Within r²SCAN, a (010) slab of CrTiV$_4$ [#12] (4.1 Å film) is found to have a mean distance to the nearest neighbour of 2.327 Å, a distance between the film's outermost nuclei of 2.071 Å and a shortest distance between two atoms of 2.284 Å.
BeHg$_3$S$_4$ [#121] was studied in PET-OMat-S (machine-learned potential), where its elastic constant C44 equals 33.19 GPa, its Poisson's ratio (Hill average) equals 0.318, its longitudinal speed of sound in a polycrystal equals 3.683 km/s, its transverse speed of sound in a polycrystal equals 1.902 km/s and its elastic Debye temperature equals 222.8 K.
Within optB88-vdW, Au on the Ni site (next to 12 Ni) in Fe$_3$Ni$_{13}$ [#187] (1 in 39) (remark: doubtful: it includes the strain energy of another functional's geometry) is found to have a substitution energy of 0.47 eV.
As substituting for S (next to 1 Mo and 2 Re) in NbMo2ReS8 [Pmm2] (1 in 16) was studied in rev-vdW-DF2 (remark: doubtful: it includes the strain energy of another functional's geometry), where its substitution energy equals 0.52 eV.
Within rVV10, MoS$_8$Ta$_2$W [#25] is found to have a volume of 19.3 Å³/atom.
A (10$\bar{1}$0) slab of AuCo$_3$Sn$_2$ [#164] (7.5 Å film) was studied in r²SCAN, where its density of states within about 0.2 eV of the Fermi level equals 0.453 states/eV per atom, its spin polarisation near the Fermi level equals -19.93 % and its largest spin moment on one atom equals 2.099 μB.
LaPtGeSi [P21/m] was studied in AM05, where its density of states within about 0.4 eV of the Fermi level equals 0.368 states/eV per atom.
Within GGA-PBEsol, Ti on the Si site in zinc orthosilicate-II (1 in 4) is found to have a substitution energy of -0.34 eV.